Simulation summary

Task: estimate the vdW-DF-C09 result for the iridium gallium germanide Ir4Ga3Ge (No. 123).
Answer: calculated band gap 0.0 eV

Q: What does optB88-vdW give for the rubidium palladium chloride Rb2PdCl4 (No. 123) (remark: doubtful)?
A: The hole mass (harmonic mean over directions) is 4.814 m_e.

Q: What does DFT-PBEsol give for AuGeP2 (No. 122)?
A: The density of states within about 0.2 eV of the Fermi level is 0.480 states/eV per atom, the shear modulus (Hill average) is 16.77 GPa, the Young's modulus (Hill average) is 47.37 GPa, the elastic constant C11 is 102.4 GPa, the elastic constant C12 is 94.10 GPa and the elastic constant C13 is 77.36 GPa.

Q: What does DFT-PBEsol give for Rb2BiOF5 (I4mm)?
A: The mean electronic relative permittivity is 2.258 and the long-wavelength refractive index (mean over directions) is 1.503.

Q: What does MACE-MPA-0+D3(BJ) (machine-learned potential) give for the calcium aluminum sulfide CaAl2S4 (No. 166)?
A: The formation energy is -1.4 eV per atom.

Q: What does DFT-r2SCAN give for chalcostibite CuSbS2 (No. 62) (at p = 8 GPa)?
A: The longest distance from Cu to its first shell of neighbours is 2.253 Å and the change in volume is -10.74 %.

Task: estimate the DD-PBE0 result for Rb2LiIrBr6 (P-3m1) (on the lattice of Cs2LiIrBr6).
Answer: calculated smallest direct gap 4.499 eV

Task: estimate the r²SCAN+D3(BJ)-ATM result for intermetallic Mg3ZrAg4 (No. 123).
Answer: volume 18 Å³ per atom

Q: What does DFT-PBEsol give for intermetallic AuInPd (No. 166) (remark: without LO-TO splitting)?
A: The highest zone-center phonon frequency is 179 cm⁻¹.

Task: estimate the HISS+SOC result for BeSrSbH (No. 156).
Answer: volume 19 Å³ per atom

Q: What does DFT-HSE06 give for KCsH2S2 (No. 6) ((100)-plane biaxial strain: -1%)?
A: The calculated smallest direct gap is 4.077 eV.

Task: estimate the DFT (LDA) result for intermetallic MoNi6In (No. 123).
Answer: volume 12 Å³ per atom

Q: What does DFT-PBEsol give for intermetallic SrMg2Bi2 (No. 164)?
A: The formation energy is -0.6 eV per atom.

Task: estimate the MACE-MPA-0 (machine-learned potential) result for ordered In0.625Al0.375As (No. 8).
Answer: volume 27 Å³ per atom

Q: What does DFT-r2SCAN give for the indium gallium aluminum arsenide InGa4Al2As7 (No. 160)?
A: The mean electron effective mass is 0.06 electron masses.

Q: What does DFT-HSE06 give for intermetallic TaNb2Co2Mo (No. 65) (using the TaNb2W2Mo cell parameters)?
A: The density of states within about 0.2 eV of the Fermi level is 0.534 states/eV per atom, the spin polarisation near the Fermi level is -4.81 % and the largest spin moment on one atom is 2.154 μB.

Task: estimate the DFT-PBEsol result for chalcopyrite ZnGeP2 (I-42d) (+2.25% shear strain between [100] and [001]).
Answer: calculated smallest direct gap 1.178 eV
In experiments on unstrained ZnGeP2 (I-42d), the smallest direct gap is 2.34 eV (300 K, reflectance spectra).

Q: What does DFT-PBEsol give for AuZn3 (P63/mmc) (on the lattice of PdZn3)?
A: The density of states within about 0.2 eV of the Fermi level is 0.226 states/eV per atom.

Q: What does r²SCAN+D3(BJ) give for Ti2WMoS2Se6 (Pmm2) (-2% biaxial strain in the (010) plane)?
A: The density of states within about 0.4 eV of the Fermi level is 0.472 states/eV per atom, the energy relative to the unstrained cell is 10.97 meV/atom and the mean in-plane stress, positive in tension is -4.451 GPa.

Task: estimate the DFT-PBEsol result for AlPO4 (No. 13).
Answer: static dielectric constant 12
When AlPO4 (phase not stated) is measured, the static permittivity is 3 (microwave dielectric ceramic).

Q: What does DFT-r2SCAN give for the titanium nickel antimonide TiNi5Sb (No. 123)?
A: The density is 8.290 g/cm³, the mean distance to the nearest neighbour is 2.523 Å, the lattice constant a is 3.595 Å, the lattice constant c is 7.178 Å and the mean distance from the Ni site to its first shell of neighbours is 2.533 Å.

Task: estimate the DFT (LDA) result for Rb2LiBi (Cmcm) (-1% biaxial strain in the (001) plane).
Answer: volume 37 Å³ per atom

Task: estimate the DFT (LDA) result for KInS2 (P3m1).
Answer: mean electron effective mass 0.20 electron masses

Task: estimate the WC result for CaMgZnWO6 (R3).
Answer: formation energy -2.4 eV per atom

Task: estimate the DFT-PBEsol result for ordered Al0.75Ga0.25N (No. 38).
Answer: highest zone-centre vibration of the computed cell 783.5 cm⁻¹ and energy of mixing from GaN and AlN in the P42/mnm structure 5.584 meV/atom

Q: What does PET-OMat-S (machine-learned potential) give for the yttrium nickel silicide Y2Ni2Si (No. 71)?
A: The shear modulus (Hill average) is 37.56 GPa, the Young's modulus (Hill average) is 99.58 GPa, the Poisson's ratio (Hill average) is 0.326, the longitudinal speed of sound in a polycrystal is 4.933 km/s, the transverse speed of sound in a polycrystal is 2.507 km/s and the elastic Debye temperature is 319.4 K.

Task: estimate the DFT-PBEsol result for the calcium titanium antimonide CaTiSb2 (No. 160).
Answer: formation energy -0.6 eV per atom

Q: What does DFT-r2SCAN give for YCo2SiAs (I4mm) (on the lattice of YCo2SiP)?
A: The calculated band gap is 0.0 eV.

Q: What does DFT-PBEsol give for the scandium telluride Sc2Te3 (No. 15) (at p = 4 GPa)?
A: The density of states within about 0.2 eV of the Fermi level is 0.131 states/eV per atom.

Task: estimate the vdW-DF-C09 result for the silver cadmium zirconium sulfide Ag2CdZrS4 (No. 121) (remark: without LO-TO splitting).
Answer: highest zone-center phonon frequency 366 cm⁻¹

Q: What does DFT-r2SCAN give for intermetallic MgScIrNi (No. 216)?
A: The density of states within about 0.2 eV of the Fermi level is 0.358 states/eV per atom, the mean Fermi velocity is 4.338 10⁵ m/s, the shear modulus (Hill average) is 52.36 GPa, the Young's modulus (Hill average) is 139.4 GPa, the elastic constant C11 is 175.9 GPa and the elastic constant C12 is 118.2 GPa.

Q: What does DFT-r2SCAN give for ordered Mg0.2Hg0.8Te (No. 160) (remark: doubtful: two programs disagree under PBEsol)?
A: The lattice constant c is 56.55 Å.